Simulation summary

c-boron nitride, V_B by hybrid DFT (HSE06) (remark: v_B(-3) may not be converged; shallow levels aren't counted) => most negative thermodynamically stable charge state -3 e
anatase (titania), N_O–Y_Ti complex by hybrid DFT (HSE06) (remark: shallow levels aren't counted) => most negative thermodynamically stable charge state -2 e